Au1 Br1 Ca2 O2 [R3̄m], -1.5% equibiaxial strain in (0001); DFT (PBEsol) (remark: without LO-TO splitting); highest-frequency Γ mode without LO–TO splitting 603 cm⁻¹